When InMn2Rh3 (space group P4/mmm) (+0.8% [001] uniaxial strain) is calculated with PBEsol, the mean transverse strain is -0.291 %. We ran r2SCAN on MgHf4N5 (space group I4/m) (+1.5% [001] uniaxial strain) and found that its mean transverse strain is -0.244 %. When Sc2Cu2Ga (space group P4/mbm) (-1.2% [110] uniaxial strain) is calculated with r2SCAN, the mean transverse strain is 0.385 %. We ran HSE06 on NaAlSe2 (space group I-42d) (+1.6% uniaxial strain along [110]) and found that its mean transverse strain is -0.848 %. We ran r2SCAN on In5AlP5Sb (space group P3m1) (+2% [1-100] uniaxial strain) and found that its mean transverse strain is -0.550 %. We ran r2SCAN on TiWAlC (space group P-6m2) (+1% uniaxial strain along [1-100]) and found that its mean transverse strain is -0.240 %. We ran r2SCAN on Ti2GaC (space group R3m) (-2% [1-100] uniaxial strain) and found that its mean transverse strain is 0.375 %. When Zr6In2N (space group P4/mmm) (+0.5% [110] uniaxial strain) is calculated with r2SCAN, the mean transverse strain is -0.185 %. When 4H-Ge (+1% [0001] uniaxial strain) is calculated with r2SCAN, the mean transverse strain is -0.120 %. We ran r2SCAN on Sc2TiCu (space group P4/mmm) (-0.5% [001] uniaxial strain) and found that its mean transverse strain is 0.193 %. When Zr2TiS4Se2 (space group P3m1) (+2% uniaxial strain along [11-20]) is calculated with HSE06+D3, the mean transverse strain is -0.304 %. We ran r2SCAN on Ti2Rh (space group I4/mmm) (+3% [001] uniaxial strain) and found that its mean transverse strain is -0.852 %. We ran HSE06 on Pb2ZrO2Se2 (space group I4/mmm) (+3% uniaxial strain along [110]) and found that its mean transverse strain is -0.672 %. We ran r2SCAN on Zr2InN (space group P63/mmc) (-1% uniaxial strain along [0001]) and found that its mean transverse strain is 0.312 %. When PtNi2In4 (space group R-3m) (+1.5% [0001] uniaxial strain) is calculated with r2SCAN, the mean transverse strain is -0.665 %. When Ge3Bi2Te6 (space group R3m) (-0.75% [11-20] uniaxial strain) is calculated with r2SCAN+rVV10, the mean transverse strain is 0.264 %. When Mn6Te5S (space group R3) (+0.8% uniaxial strain along [11-20]) is calculated with HSE06, the mean transverse strain is -0.234 %. When NbPt3S3Se5 (space group P3m1) (+1.5% [0001] uniaxial strain) is calculated with r2SCAN+D3(BJ), the mean transverse strain is -0.154 %. When Al4Ni3Ag (space group P-4m2) (+0.8% uniaxial strain along [001]) is calculated with r2SCAN, the mean transverse strain is -0.219 %. We ran r2SCAN on Pt3In2 (space group P63/mmc) (-1% [1-100] uniaxial strain) and found that its mean transverse strain is 0.312 %. When FePt2Ga (space group I4/mmm) (+2% [001] uniaxial strain) is calculated with PBEsol, the mean transverse strain is -0.676 %. We ran PBEsol on MgIn2 (space group I4/mmm) (+4.5% [110] uniaxial strain) and found that its mean transverse strain is -1.783 %. We ran r2SCAN on TiPdGe (space group P-62m) (+2.4% [0001] uniaxial strain) and found that its mean transverse strain is -0.850 %. We ran r2SCAN on Ba2TlPCl2 (space group P-6m2) (-0.75% [1-100] uniaxial strain) and found that its mean transverse strain is 0.243 %.